[GGA-PBEsol] Ag3O4Sb (R3c): DOS near EF (about ±0.4 eV) = 0.404 states/eV per atom
[HSEsol] intermetallic TiMo2Ni9 (Fmmm): DOS near EF (about ±0.4 eV) = 0.403 states/eV per atom
[N12] indium copper gallium oxide (InCu2Ga3O6) (C2/m): DOS near EF (about ±0.4 eV) = 0.089 states/eV per atom
[DFT-LDA] intermetallic Co2RhNi3Zn6 (Immm): DOS near EF (about ±0.4 eV) = 0.760 states/eV per atom
[optB88-vdW] zirconium selenide (ZrSe) (P4/nmm): DOS near EF (about ±0.4 eV) = 0.619 states/eV per atom
[GGA-PBEsol] lutetium indium sulfide (LuIn2S4) (Imma): DOS near EF (about ±0.4 eV) = 0.344 states/eV per atom, modulus of rigidity (Hill average) = 12.78 GPa, Hill Young's modulus EH = 35.84 GPa, frequency of the highest optical mode at Γ in the computed cell = 295.1 1/cm, νH = 0.402, vL (polycrystal) = 3.845 km/s
[HSE] zirconium oxide (Zr2O) (P-3m1): DOS near EF (about ±0.4 eV) = 0.244 states/eV per atom, frequency of the highest optical mode at Γ in the computed cell = 419.4 1/cm
[vdW-DF2] Hf4ZrTiN4 (P2/m): DOS near EF (about ±0.4 eV) = 0.491 states/eV per atom, excess enthalpy over a mechanical mixture of R-3m Hf2ZrN2 and R-3m Hf2TiN2 = 8.131 meV/atom